Computed values

GGA-PBEsol gives Pd3Ag2Al in C2/m a density of states within about 0.4 eV of the Fermi energy of 0.264 states/eV per atom.

optB88-vdW predicts that an Al(Mo)× center in MoAl12 in Im-3 (52 atoms/cell) has a density of states within about 0.4 eV of the Fermi energy of 0.307 states/eV per atom.